At the r²SCAN+rVV10 level, K2PdS2 (Immm) shows a formation energy of -1.1 eV/atom.
At the r²SCAN+rVV10 level, CaIn2Bi (P4/mmm) shows a formation energy of -0.5 eV/atom.
At the r²SCAN+rVV10 level, HgIn2Se4 (I-4) shows a formation energy of -0.6 eV/atom.
At the r²SCAN level, RuNiLa$_2$O$_6$ (P2$_1$/c) shows a formation energy of -2.5 eV/atom.
According to r²SCAN, Ti$_3$PtN$_2$ (P6$_3$/mmc) has a formation energy of -1.6 eV/atom.
According to r²SCAN+rVV10, Ba3InAs3 (Pnma) has a formation energy of -1.2 eV/atom.
According to HSE06, GaCdAgSe$_3$ (Cm) has a formation energy of -0.6 eV/atom.
At the r²SCAN level, HgGd (Pm$\bar{3}$m) shows a formation energy of -0.6 eV/atom.
According to r²SCAN+rVV10, La$_2$Te$_2$S (Cmc2$_1$) has a formation energy of -2.1 eV/atom.
According to r²SCAN, ThCu3 (P63/mmc) has a formation energy of -0.1 eV/atom.
At the r²SCAN level, CuGa5S8 (F-43m) shows a formation energy of -0.7 eV/atom.
At the r²SCAN+U level, Ti$_2$GeO$_6$ (Ibam) shows a formation energy of -2.7 eV/atom.
At the r²SCAN+rVV10 level, Hg$_7$NiAs$_8$P$_8$ (P1) shows a formation energy of 0.1 eV/atom.
According to r²SCAN, Ga$_8$Mg$_7$Ag$_{16}$GeF$_{56}$ (C2/m) has a formation energy of -2.5 eV/atom.
According to r²SCAN, NiSO$_4$ (Cmcm) has a formation energy of -1.4 eV/atom. Experiment gives it a formation enthalpy of -873 kJ/mol, or -1.51 eV/atom (orthorhombic, 298 K).
At the r²SCAN+U level, V2SiO4 (Fd-3m) shows a formation energy of -2.6 eV/atom.
According to HSE06+D3, CdAg$_2$SiS$_4$ (I$\bar{4}$2m) has a formation energy of -0.5 eV/atom.
At the r²SCAN level, Ta$_2$C (R$\bar{3}$m) shows a formation energy of -0.5 eV/atom. In the lab, Ta2C (P-3m1) shows a formation enthalpy of -51 kcal/mol, or -0.737 eV/atom (298 K).
At the r²SCAN level, SnVRh$_2$ (I4/mmm) shows a formation energy of -0.5 eV/atom.
At the HSE06 level, Zn$_2$MgTe$_3$ (Cc) shows a formation energy of -0.8 eV/atom.
According to r²SCAN, NdNi3Ga2 (P-62m) has a formation energy of -0.5 eV/atom.
At the GGA-PBEsol level, Zr$_5$YN$_6$ (C2/m) shows a formation energy of -1.9 eV/atom.
According to HSEsol, Zn$_{16}$GeSi$_{16}$Sb$_{31}$ (C2) has a formation energy of 0.0 eV/atom.
At the r²SCAN level, BaZr63 (Im-3m) (no spin) shows a formation energy of 0.1 eV/atom.
According to r²SCAN, NbSmSi (P4/nmm) has a formation energy of -0.7 eV/atom.
At the r²SCAN+rVV10 level, Sn$_2$AsTe$_4$ (C2/m) shows a formation energy of -0.1 eV/atom.
At the r²SCAN level, Ru$_2$Sc$_3$Li (P4/mmm) shows a formation energy of -0.5 eV/atom.
At the r²SCANh level, VGa$_{12}$In$_8$La$_{11}$O$_{48}$ (C2) shows a formation energy of -2.7 eV/atom.
According to r²SCAN, NiZr$_2$As (P2$_1$/m) has a formation energy of -0.9 eV/atom.
According to r²SCAN, Pr2BiVO8 (I-4m2) has a formation energy of -2.6 eV/atom.
At the r²SCAN level, α-Mg3Bi2 (P-3m1) shows a formation energy of -0.3 eV/atom. Experiment gives Mg3Bi2 (P-3m1) a formation enthalpy of -155 kJ/mol (La2O3 type (D5_2), 298 K).
According to r²SCAN+rVV10, Na2Sn2Se3 (P21/c) has a formation energy of -0.8 eV/atom.